DFT results

| compound | symmetry | theory | theoretical lowest direct energy gap with spin–orbit effects [eV] |
|---|---|---|---|
| CsTlThBr6 | P-31c, trigonal | r2SCAN+rVV10 | 3.67 |
| Sr3SnS4 | Pmmm, orthorhombic | r2SCAN+rVV10 | 1.71 |
| LiTlTiF6 | P312 | DFT (r2SCAN) | 3.87 |
| KSnH | P2_1/m, monoclinic | r2SCAN+rVV10 | 0.65 |